Computed values

Formula  Space group  System  Theory  Result
CuIr₂Ti  P4/mmm, tetragonal  neutral V_Ir, 32-atom simulation cell  AM05  density of states within about 0.4 eV of the Fermi level 0.709 states/eV per atom
Ca2Zn2In  P4/mbm  Al substituting for In, 1 in 6  r²SCAN  density of states within about 0.4 eV of the Fermi level 0.550 states/eV per atom
CoRh3Pt2Al8  Cm  -  r2SCAN+rVV10  density of states within about 0.4 eV of the Fermi level 0.302 states/eV per atom; energy of mixing from Co2PtAl4 and Rh2PtAl4 in the R-3m structure 3.595 meV/atom
Sc₂PBi  P6₃/mmc, hexagonal  Sb_Bi, substitution level 1/8  r²SCAN  density of states within about 0.4 eV of the Fermi level 0.405 states/eV per atom
Rh₂RuTa  P4/mmm, tetragonal  Pt_Ru, substitution level 1/8  LDA  density of states within about 0.4 eV of the Fermi level 0.744 states/eV per atom
FeCaB  P4/nmm, tetragonal  -  revTPSS  density of states within about 0.4 eV of the Fermi level 0.672 states/eV per atom; spin polarisation near the Fermi level -37.28 %; largest spin moment on one atom 0.933 μB
Cu₂VTa₃  Amm2, orthorhombic  -  r²SCAN  density of states within about 0.4 eV of the Fermi level 0.785 states/eV per atom; energy of mixing from V2Cu and Ta2Cu in the Fmmm structure 27.97 meV/atom
MoTi₄C₄N  R3̄m, rhombohedral  neutral Ti_Mo, 40-atom simulation cell  HSE06  density of states within about 0.4 eV of the Fermi level 0.242 states/eV per atom